Calculated properties

- a-Al2O3 on a-SiO2, O atom (bonded to 1 Si at 1.61 Å and 1 Al at 1.72 Å with an angle of 122°; 4.0 Å from the defect's centre; 0.8 Å into the amorphous SiO2 from the interface) at interstitial H (charge -1; 0.3 Å into the amorphous SiO2 from the interface) in a stack: PBEsol ΔSCF on HSE06 geometries (remark: atoms' shifts narrowly missed their lab check; one small model of the interface; includes a wider rearrangement of the stack; atoms move off their sites) final-state contribution to the O 1s core-level shift relative to the same atom without the defect 0.00 eV